{"compound": "tetragonal PtPdSi", "space_group": "I-4m2, No. 119", "method": "GGA-PBE", "remark": "without LO-TO splitting", "top optical phonon [cm⁻¹]": 318}
{"compound": "(0001)-oriented rhombohedral GaAlO3 surface", "space_group": "R-3, No. 148", "system": "13.4 Å film", "method": "GGA-PBE", "electron affinity [eV]": 2.93}
{"compound": "1T-HfS2", "system": "2D form, 3 layers", "method": "DFT-LDA", "electron affinity [eV]": 5.51}
{"compound": "(0 0 1)-oriented NaCl-type TlI surface", "system": "3.6 Å film", "method": "revPBE", "ionization potential [eV]": 5.33, "lab value": "TlI (Cmcm): ionisation energy = 5.6 eV (p-type)"}